Computed values

* rhombohedral intermetallic MgNi4Ga3 (R-3m, no. 166), (10-10) surface plane, 5.9 Å thin film: HISS average DOS within approximately ±0.2 eV of the Fermi level 0.348 states/eV per atom
* tetragonal intermetallic TiCu3Zn4 (P4/mmm, no. 123), point defect Fe_{Cu} (site 3 of 3), 1-in-12 replacement: BEEF-vdW (remark: doubtful: it includes the strain energy of another functional's geometry) ΔE_sub 0.87 eV
* monoclinic In4Ga3P6As (Cm, no. 8), point defect V_{P}[0] (site 3 of 6), 42-atom supercell: DFT (PBEsol) computed E_gap (HOMO-LUMO) 0.000 eV
* tetragonal intermetallic LaAg2Sn2 (P4/nmm, no. 129), point defect In_{Sn} (4-fold site), 25% In-doped: BEEF-vdW average DOS within approximately ±0.4 eV of the Fermi level 0.458 states/eV per atom
* InGaN2 (Cc), neutral Ga vacancy (site 2 of 2), 32-atom cell, from the pure elements: AM05 (remark: doubtful: it includes the strain energy of another functional's geometry) formation enthalpy 7.49 eV
* tetragonal intermetallic Mg3RhAg2 (P4/mmm, no. 123), point defect Mn_{Mg} (13-fold site), 1-in-12 replacement: r²SCAN+rVV10 ΔE_sub 0.25 eV
* AgCuHgGeSe4 (I-4), In substituting for Hg, 1 in 4: DFT (r2SCAN) ΔE_sub -0.41 eV
* tetragonal Ti5Ge2Sb (I4/mcm, no. 140), point defect V_{Sb}[0], 32-atom supercell: r²SCAN+SOC average DOS within approximately ±0.4 eV of the Fermi level 1.065 states/eV per atom
* Hf2N2Se (P63/mmc), (11-20) surface, 5.4 Å film: HISS IP 7.08 eV
* CaV3O8 (C2/m): DFT (r2SCAN) average DOS within approximately ±0.4 eV of the Fermi level 0.133 states/eV per atom, spin polarisation near the Fermi level 98.02 %, largest local magnetic moment (spin contribution) 0.794 μB
* tetragonal Sr4Li3AgTe4F4 (I-42m, no. 121): PET-MAD-S 1.6 (machine-learned potential) bulk modulus B 45 GPa
* tetragonal NdRhSi3 (neodymium rhodium silicide) (I4mm, no. 107): PBEsol+DMFT (remark: 4f levels left out) computed bandgap 0.00 eV